DFT results

The (0 1 0) surface plane of orthorhombic Cu2GeTeS2 (Imm2) (outermost layer Cu, subsurface S) was studied in r2SCAN, where its surface energy γ equals 0.40 J/m^2.